[DFT-PBEsol] Ta₃Ga₂B₂ (Immm) (remark: doubtful: the cell and its end members may not have kept one structure): energy relative to the composition-weighted average of Ta₃B₄ and Ta₃Ga₄ in their Immm forms = 213.5 meV/atom